At the GGA-PBEsol level, phosphorus replacing selenium (P_Se) in a sheet of I2Mg2Se (site fraction 1/9) shows an E_vac − E_F of 6.02 eV. At the HSE level, GaO [Immm, orthorhombic] shows a computed minimum direct band gap of 3.025 eV. At the HSE level, the (11-20) face of AsCa2Cu2Sb [P-6m2, hexagonal] (4.3 Å thick film) shows a computed minimum direct band gap of 1.593 eV. According to r²SCAN, AlMn2Zn [P4/mmm, tetragonal] has an average volume per atom of 13.6 Å³ per atom. At the GGA-PBEsol level, a neutral magnesium monovacancy (V_Mg) in EuMg2Sb2 [P-3m1, trigonal] (30-atom supercell) shows a N(E) within ~0.4 eV of E_F of 1.640 states/eV per atom, a spin polarisation of the electronic states near the Fermi level of 94.77 %, a cell spin magnetic moment of 40.07 μ_B and a maximum atom-resolved spin moment of 6.761 μ_B. According to GGA-PBEsol, the (001) face of CaInNSr [Cmcm, orthorhombic] (4.9 Å thick film) has a surface formation energy of 0.61 J/m^2. According to HSE, titanium replacing germanium (Ti_Ge) in α-GeTe [R3m, rhombohedral] (site fraction 1/16) (remark: doubtful: it includes the strain energy of another functional's geometry) has an energy of substitution of -1.25 eV. According to SOGGA, the (100) face of CuFSeSr [P4/nmm, tetragonal] (6.0 Å thick film) (remark: doubtful: it includes the strain energy of another functional's geometry) has a surface formation energy of 0.65 J/m^2. According to DFT-LDA, the (100) face of Ga4InSb5 [I-4, tetragonal] (19.6 Å thick film) has a computed band-gap energy of 0.56 eV. According to GW (G0W0 from r²SCAN), the neutral aluminum self-interstitial (Al_i) in Al2CaS2Se2 [Cccm, orthorhombic] (56-atom supercell) has a computed largest eigenvalue gap in the neighborhood of the Fermi level of 2.127 eV and a computed electronic gap between occupied and empty levels of 1.865 eV. At the r²SCAN level, the (100) face of Cl6HgMnRb2 [Fm-3m, cubic] (7.2 Å thick film) (remark: not the ground state; doubtful: the run may have ended in a false, metastable or unconverged electronic or spin state) shows a surface formation energy of 0.36 J/m^2. At the r²SCAN level, arsenic replacing germanium (As_Ge) in Ge2Ru2Sr [I4/mmm, tetragonal] (site fraction 1/10) shows a N(E) within ~0.4 eV of E_F of 0.466 states/eV per atom.